Computed values

ZrMnRhGe (F-43m) / PBEsol+DMFT / largest paramagnetic-state d-shell local moment at long times: 0.417 μ_B / largest instantaneous d-electron local moment: 1.910 μ_B
Na2SnTe3 (Cmc21) / PET-MAD-S 1.6 (machine-learned potential) / cell volume per atom: 39 A^3/atom